Computed values

InAlS3 [Cmc2_1, No. 36]; r2SCAN+D3(BJ); frequency of the lowest Γ-point optical mode (negative values denote imaginary frequencies) 46.11 cm^-1
AlPd2Ga [Cmcm]; PBEsol; calculated energy band gap 0.00 eV
IrCoCuAl [F-43m, No. 216]; SOGGA11; K0 186 GPa
HgZn3Se3Te [P3m1]; Stillinger-Weber (force field); frequency of the lowest Γ-point optical mode (negative values denote imaginary frequencies) 37.69 cm^-1
ScSbO4 [Cmmm, No. 65], +0.8% [010] uniaxial strain; r2SCAN; a 6.614 angstrom; b-axis lattice constant 6.942 angstrom; c lattice constant 3.132 angstrom; volumetric mass density 5.328 g/cm³; mean nearest-neighbour distance 1.997 angstrom; shortest center-to-vertex distance in the Sb coordination polyhedron 1.950 angstrom
SnGeSeTe [P4mm], at 4.5 GPa; PBEsol; dilatation ΔV/V -8.151 %
Mn4Fe2AlPb [I4/mmm]; HSE06 (remark: doubtful); K0 74 GPa
Cd3Hg2S2Te3 [Imm2, No. 44]; r2SCAN; volumetric mass density 6.343 g/cm³; mean nearest-neighbour distance 2.673 angstrom; a 4.454 angstrom; b-axis lattice constant 22.34 angstrom; c lattice constant 6.236 angstrom; average Hg-site bond length (4 nearest neighbors) 2.765 angstrom
MgCd3SeTe3 [Pmm2], +1% uniaxial strain along [010]; PBE0-1/3; calculated lowest direct bandgap 2.935 eV
HgZn2CdSSe3 [Cm], +1.5% biaxial strain in the (001) plane; PBEsol; energy difference ΔE with respect to the unstrained lattice 2.525 meV/atom; ⟨σ∥⟩ (tension positive) 1.100 GPa
AgSbO2 [C2/c]; r2SCAN+D4; static k value 15.9
NaGdSe2 [R-3m, No. 166]; BLYP+U; total magnetic moment per atom 1.75 μB per atom